DFT results

Calculations on TiAu3 (space group Pmmn) with EAM (force field) yield a lowest q = 0 optical phonon frequency ν_opt (minus sign if imaginary) of 47.82 cm^-1.
Calculations on tetragonal Ga3AgBa (space group #107) with SCAN+rVV10 yield a density of states within about 0.2 eV of the Fermi energy of 0.402 states/eV per atom.
Calculations on post-aragonite calcium carbonate with RS-DDH yield a calculated band gap of 7.59 eV.
With PBEsol+SOC, we obtain for Ca2Au4AgSn3 (space group P-4m2) (on the lattice of Sr2Au4AgSn3) a density of states within about 0.2 eV of the Fermi energy of 0.365 states/eV per atom.
Calculations on rhombohedral Hf5C4O (space group #166) with MACE-MPA-0 (machine-learned potential) yield a G_VRH of 161.7 GPa, a modulus of elasticity (Hill average) of 397.4 GPa, an elastic modulus C11 of 490.5 GPa, an elastic modulus C12 of 143.0 GPa, an elastic modulus C13 of 126.8 GPa and an elastic modulus C33 of 429.1 GPa.
Calculations on GeN (space group Pnnm) with DFT-HSE06 (remark: doubtful: the cell may not be fully relaxed) yield a calculated Eg^dir of 2.100 eV, a G_VRH of 67.18 GPa and a modulus of elasticity (Hill average) of 159.3 GPa.
With MACE-MPA-0 (machine-learned potential), we obtain for Mn2CrGeS6 (space group R3) a lowest q = 0 optical phonon frequency ν_opt (minus sign if imaginary) of 86.27 cm^-1.
Calculations on SrMoFeP2 (space group I-4m2) with TPSS yield a density of states within about 0.2 eV of the Fermi energy of 0.461 states/eV per atom, a degree of spin polarisation around EF of -15.99 % and a largest single-site spin moment (m_max) of 2.065 μ_B.
With PET-MAD-S 1.6 (machine-learned potential), we obtain for BeZn4S3Se2 (space group I-4m2) (remark: without LO-TO splitting) a maximum zone-center phonon frequency (no LO-TO splitting) of 534 cm^-1.
Calculations on triclinic C6F8O4 (space group #2) (at 6 GPa) with rVV10 (remark: without LO-TO splitting) yield a maximum zone-center phonon frequency (no LO-TO splitting) of 1760 cm^-1.
With PET-OMat-S (machine-learned potential), we obtain for tetragonal Ga3Hg4MgCa2 (space group #115) an elastic modulus C11 of 39.53 GPa, an elastic modulus C12 of 48.24 GPa, an elastic modulus C13 of 38.10 GPa, an elastic modulus C33 of 48.27 GPa and an elastic modulus C44 of 10.43 GPa.
With DFT-PBEsol, we obtain for Fe2Pd5 (space group Immm) an average volume per atom of 13.9 Å3/atom.
Calculations on monoclinic AlInBSb3 (space group #8) (Cm order with 57% unlike pairs) with DFT-PBEsol yield a formation energy of 0.19 eV atom⁻¹.
With DFT-PBEsol, we obtain for orthorhombic ZnCuRhMg (space group #47) a density of states within about 0.2 eV of the Fermi energy of 0.273 states/eV per atom and a mean Fermi velocity ⟨vF⟩ of 6.635 10⁵ m/s.
With PET-MAD-S 1.6 (machine-learned potential), we obtain for monoclinic BaCF (space group #12) a lowest q = 0 optical phonon frequency ν_opt (minus sign if imaginary) of 61.11 cm^-1.
Calculations on MgZrHg (space group P4/nmm) with BEEF-vdW yield a lowest q = 0 optical phonon frequency ν_opt (minus sign if imaginary) of 42.22 cm^-1.